| Formula | Case | Functional | Remark | Result |
|---|---|---|---|---|
| gaseous Cu(acac)(OH2)⁺ | doublet, cation of: (acetylacetonato)(aqua)copper | ωB97X-D3(BJ) | a structure keeps a stray imaginary mode | E_ZPE 3.755 eV |
| AlCl3 adsorbed on a β-Si3N4(10-10) surface terminated with 4.5 NH2 nm⁻² and 4.5 NH nm⁻² | coverage 0.76 per nm², intact | RPBE-D3//r2SCAN+rVV10 | not checked against measurements | binding energy relative to ½ Al2Cl6 (negative = more stable than ½ Al2Cl6) -1.85 eV |
| β-SiC | C vacancy paired with a H interstitial (V(C)–H(i)), 3C polytype, charge 0, spin 1/2, about C2v symmetry, nucleus: C with 4 Si at 1.87 to 1.89 Å, 1.87 Å from the atom with the most spin, mean of 4 alike | r2SCAN on HSE06 geometries | - | Voronoi spin population of the atom 0.017 electrons |
| gaseous MoO2(N(SiH3)2)Br | - | ωB97X-D3(BJ) | - | total dipole moment 3.27 D |
| gas-phase dissociative electron attachment e⁻ + MoCpMe2 → MoCpMe⁻ + CH3 | - | r2SCAN-D4//ωB97X-D3(BJ) | not checked against measurements; a ground state's spin is unsure | thermodynamic threshold (T = 0 K) 1.82 eV |
| hydrolysis of Si(NH2)3–NHBH2 (a cluster mimicking SiBN) at the Si–N bond promoted by H3PO4(aq) | 3 further explicit waters, etchant at 1 mol/L | ωB97M-V/SMD//B3LYP-D4 | this method missed its lab check | electronic energy of the reactant complex relative to the isolated reactants -73.7 kJ mol⁻¹; electronic energy of the product complex relative to the isolated reactants -179.9 kJ mol⁻¹ |
| CH2CF2 adsorbed on the Ir(111) surface | - | detailed balance with unit sticking on r2SCAN+rVV10//rev-vdW-DF2 | the same calculation in rev-vdW-DF2 missed its lab check on binding energies | log10 of the rate constant for desorption in s⁻¹ at 200 °C -0.4; log10 of the rate constant for desorption in s⁻¹ at 300 °C 2.6; log10 of the rate constant for desorption in s⁻¹ at 400 °C 4.8 |
| gaseous CoBr(CO) | name: bromo(carbonyl)cobalt | CCSD(T)//ωB97X-D3(BJ) | not checked against measurements | IP_vert 9.12 eV; adiabatic ionisation energy 8.79 eV; EA_vert 1.70 eV; adiabatic electron affinity (EA_a) 2.04 eV; vertical detachment energy (VDE) of the anion 2.17 eV |